{"formula": "NaGaH2", "sg": "Pnma", "xc": "r2SCAN meta-GGA", "mean energy to give off all its H2 [eV per molecule]": 0.48, "mass that it can give off as H2 [%]": 2.13}